Simulation summary

We ran MACE-MPA-0+D3(BJ) (machine-learned potential) on In₇PbO₁₂ (space group P1, No. 1) (closely spaced dopants) and found that its defect–defect interaction energy (negative if attractive) is 0.068 eV.
We ran HSE12s on Y7ScSi8 (space group C2/m) (far pair) (remark: doubtful: it includes the strain energy of another functional's geometry) and found that its defect–defect interaction energy (negative if attractive) is -0.004 eV.
We ran DFT (LDA) on Rh₄LiSn₇ (space group C2/m, No. 12) (closely spaced dopants) (remark: doubtful: it includes the strain energy of another functional's geometry) and found that its defect–defect interaction energy (negative if attractive) is 0.197 eV.
We ran PET-MAD-S 1.6 (machine-learned potential) on Zn2Pt19Ag15 (space group P1) (close pair) and found that its defect–defect interaction energy (negative if attractive) is -0.102 eV.
We ran SCAN+rVV10 on Hg₅BiTe₆ (space group P1, No. 1) (closely spaced dopants) (remark: doubtful: it includes the strain energy of another functional's geometry) and found that its defect–defect interaction energy (negative if attractive) is -0.303 eV.
When Bi₈Se₅Cl (space group Cm, No. 8) (closely spaced dopants) is calculated with GAM (remark: doubtful: it includes the strain energy of another functional's geometry), the defect–defect interaction energy (negative if attractive) is -0.081 eV.
We ran PET-OMat-S (machine-learned potential) on Mn₃Al₉Ga (space group C2/m, No. 12) (middle impurity pair) and found that its defect–defect interaction energy (negative if attractive) is 0.001 eV.
We ran DFT-HSE06 on Au₄MgIn₇ (space group Amm2, No. 38) (middle impurity pair) (remark: doubtful: it includes the strain energy of another functional's geometry) and found that its defect–defect interaction energy (negative if attractive) is 0.012 eV.
When In₆Ga₆PN₉As₂ (space group P3m1, No. 156) (far configuration) is calculated with BEEF-vdW (remark: doubtful: it includes the strain energy of another functional's geometry), the defect–defect interaction energy (negative if attractive) is 0.312 eV.
We ran r2SCAN+rVV10 on Ge₂MgSb₇Te₁₄ (space group P3m1, No. 156) (middle impurity pair) (remark: doubtful: the reference from which the result counts may be unsound) and found that its defect–defect interaction energy (negative if attractive) is 0.104 eV.
We ran r2SCAN+SOC on Hf₆Zn₅CoN₂ (space group Cm, No. 8) (closely spaced dopants) (remark: doubtful: it includes the strain energy of another functional's geometry) and found that its defect–defect interaction energy (negative if attractive) is 0.185 eV.
When Rh₆Bi₃Te₈Se (space group P1, No. 1) (middle impurity pair) is calculated with r2SCAN+SOC (remark: doubtful: it includes the strain energy of another functional's geometry), the defect–defect interaction energy (negative if attractive) is 0.072 eV.
We ran r2SCANh on Y₃Sc₂AlPN₅ (space group P1, No. 1) (far configuration) (remark: doubtful: it includes the strain energy of another functional's geometry) and found that its defect–defect interaction energy (negative if attractive) is 0.364 eV.
When Hg2Zn6SeS7 (space group Cm) (close pair) is calculated with Stillinger-Weber (force field), the defect–defect interaction energy (negative if attractive) is 0.042 eV.
We ran rev-vdW-DF2 on Ta₅CdS₁₂ (space group P31m, No. 157) (middle impurity pair) (remark: doubtful: it includes the strain energy of another functional's geometry) and found that its defect–defect interaction energy (negative if attractive) is -0.819 eV.
When Ni11AsSi4 (space group Ama2) (far pair) is calculated with SevenNet-l3i5 (machine-learned potential), the defect–defect interaction energy (negative if attractive) is 0.020 eV.
We ran DFT-PBEsol on In₃Zn₂Ga₁₀P₁₅ (space group P1, No. 1) (closely spaced dopants) (remark: doubtful) and found that its defect–defect interaction energy (negative if attractive) is 0.069 eV.
We ran optPBE-vdW on In2Ta2CO7 (space group P1) (middle pair) (remark: doubtful: it includes the strain energy of another functional's geometry) and found that its defect–defect interaction energy (negative if attractive) is -0.248 eV.
We ran DFT-PBEsol on ZnCo₅Al₃Si₆ (space group C2/m, No. 12) (middle impurity pair) (remark: doubtful) and found that its defect–defect interaction energy (negative if attractive) is 0.401 eV.
When Ta₅MoMn₂Ga₄C₄ (space group P3m1, No. 156) (middle impurity pair) is calculated with DFT-r2SCAN (remark: doubtful: the reference from which the result counts may be unsound), the defect–defect interaction energy (negative if attractive) is 0.019 eV.
We ran rVV10 on W₄SiSe₇ (space group Cm, No. 8) (far configuration) (remark: doubtful) and found that its defect–defect interaction energy (negative if attractive) is -0.080 eV.
We ran DFT-r2SCAN on Ga12Al6O2N13As3 (space group P3) (far pair) (remark: doubtful: the cells may differ in a second way, such as a distortion that only some of them made, so their differences needn't come from the stated change) and found that its defect–defect interaction energy (negative if attractive) is -2.209 eV.
When Ga₁₃Pb₂As₁₂Sb₃ (space group Cm, No. 8) (closely spaced dopants) is calculated with DFT-PBEsol, the defect–defect interaction energy (negative if attractive) is 0.000 eV.
We ran DFT (LDA) on Ge₈SnSe₇ (space group P1, No. 1) (far configuration) (remark: doubtful: it includes the strain energy of another functional's geometry) and found that its defect–defect interaction energy (negative if attractive) is -0.400 eV.